{"compound": "tetragonal Sc4RuPt3", "space_group": "P4/mmm", "method": "r²SCAN", "⟨q_Bader⟩(Sc) [e]": 1.63, "⟨q_Bader⟩(Ru) [e]": -1.56, "⟨q_Bader⟩(Pt) [e]": -1.65}
{"compound": "Li4SnSb2", "space_group": "R-3m", "method": "r²SCAN", "⟨q_Bader⟩(Li) [e]": 0.87, "⟨q_Bader⟩(Sn) [e]": -0.01, "⟨q_Bader⟩(Sb) [e]": -1.74}
{"compound": "CaAgSn2", "space_group": "Cmcm", "method": "r²SCAN", "⟨q_Bader⟩(Ca) [e]": 1.37, "⟨q_Bader⟩(Ag) [e]": -0.50, "⟨q_Bader⟩(Sn) [e]": -0.44}
{"compound": "tetragonal SrZn12", "space_group": "I4/mmm", "method": "r²SCAN", "⟨q_Bader⟩(Sr) [e]": 1.29, "⟨q_Bader⟩(Zn) [e]": -0.11}
{"compound": "tetragonal Y8Sn5P", "space_group": "I-4", "method": "r²SCAN", "⟨q_Bader⟩(Y) [e]": 1.56, "⟨q_Bader⟩(Sn) [e]": -2.09, "⟨q_Bader⟩(P) [e]": -2.04}
{"compound": "rhombohedral Ba4Ag2In", "space_group": "R-3m", "method": "r²SCAN", "⟨q_Bader⟩(Ba) [e]": 1.05, "⟨q_Bader⟩(Ag) [e]": -1.39, "⟨q_Bader⟩(In) [e]": -1.41}
{"compound": "inverse perovskite Ti3InN", "method": "r²SCAN", "⟨q_Bader⟩(Ti) [e]": 1.19, "⟨q_Bader⟩(In) [e]": -1.52, "⟨q_Bader⟩(N) [e]": -2.04}
{"compound": "triclinic C24H18N10O10", "space_group": "P-1", "method": "r²SCAN+rVV10", "⟨q_Bader⟩(C) [e]": 0.30, "⟨q_Bader⟩(H) [e]": 0.21, "⟨q_Bader⟩(O) [e]": -0.63, "⟨q_Bader⟩(N) [e]": -0.47}
{"compound": "monoclinic Na4ScSbO6", "space_group": "C2", "method": "r²SCAN", "⟨q_Bader⟩(Na) [e]": 0.86, "⟨q_Bader⟩(Sc) [e]": 2.08, "⟨q_Bader⟩(Sb) [e]": 2.95, "⟨q_Bader⟩(O) [e]": -1.41}
{"compound": "CaCuGa", "space_group": "C2/m", "method": "r²SCAN", "⟨q_Bader⟩(Ca) [e]": 1.35, "⟨q_Bader⟩(Cu) [e]": -0.72, "⟨q_Bader⟩(Ga) [e]": -0.63}
{"compound": "orthorhombic Sc2MgIr3", "space_group": "Cmmm", "method": "r²SCAN", "⟨q_Bader⟩(Sc) [e]": 1.62, "⟨q_Bader⟩(Mg) [e]": 1.62, "⟨q_Bader⟩(Ir) [e]": -1.62}
{"compound": "Rb2HgZn2Se4", "space_group": "C2/m", "method": "r²SCAN+rVV10", "⟨q_Bader⟩(Rb) [e]": 0.80, "⟨q_Bader⟩(Hg) [e]": 0.48, "⟨q_Bader⟩(Zn) [e]": 0.80, "⟨q_Bader⟩(Se) [e]": -0.92}